DFT results

Compound; Space group; Functional; c33 [GPa]; c44 [GPa]; Poisson's ratio (Voigt–Reuss–Hill average); Longitudinal acoustic velocity (polycrystalline average) [km s⁻¹]; vt (polycrystal) [km s⁻¹]; Debye temperature ΘD from the average sound velocity [K]
RbLiZrF6; P312; DFT (PBEsol); 33.17; 11.72; 0.303; 3.507; 1.865; 240.4